Calculated properties

[revTPSS] L12 Pt₃Sn (Pm3̄m), +2% strain along the [111] axis, no transverse cell relaxation: density of states within about 0.2 eV of the Fermi level = 0.311 states/eV per atom, mean Fermi velocity = 3.035 10⁵ m/s, energy relative to the unstrained cell = 6.589 meV/atom, uniaxial stress, positive in tension = 6.429 GPa